LaThCo2Ni8 [P6/mmm] / PBEsol / heat of formation: -0.3 eV atom⁻¹
orthorhombic CuPd5V2 [Cmmm, No. 65] / r2SCAN / B_0: 177 GPa